Simulation summary

1. Ni-Rh-Zn compound Ni<sub>2</sub>Rh<sub>2</sub>Zn (space group I4/mmm, No. 139): DFT (r2SCAN) bulk modulus K 204 GPa
2. Li2CuNbS4 (space group I-4), (001) surface: DFT (r2SCAN) (remark: may be polar) specific surface energy 0.90 J m⁻²
3. MnFeIn2O6 (space group Pnma): r2SCAN+U+rVV10 bulk modulus K 190 GPa
4. Mn2SbAs (space group P-6m2): DFT (r2SCAN) modulus of rigidity 34 GPa, Young's modulus 85 GPa